Q: What does HSE06 give for BaSrZr2O6 (space group P-6m2)?
A: The Γ-point frequency of the computational cell's topmost phonon branch is 861.3 cm-1.

Q: What does r2SCAN+D3(BJ) give for Rh2ZnAl intermetallic (space group P4/mmm)?
A: The E_f is -0.9 eV/atom.